Calculated properties

AsSc2Se (space group Pmmn) | PBEsol | mass density: 5.101 g/cm3 | ⟨dNN⟩: 2.664 angstrom | a: 3.830 angstrom | cell length b: 5.395 angstrom | c: 7.682 angstrom | avg. NN distance at the Sc site (6 neighbors): 2.708 angstrom
AlC2Mo2V (space group P63/mmc) | LDA (remark: doubtful: it includes the strain energy of another functional's geometry) | E_form: -0.34 eV/atom